At the optPBE-vdW level, HgPb3Se3Te (space group R3m) shows a calculated smallest direct gap of 0.820 eV.